Computed values

CoNi3Al2 [P2/m, No. 10] by MS-B86bl => electronic DOS in a window of about ±0.2 eV centered on the Fermi energy 0.528 states/eV per atom, electron spin polarization in an energy window around E_F -13.49 %, maximum spin magnetic moment on a single atom 1.760 μB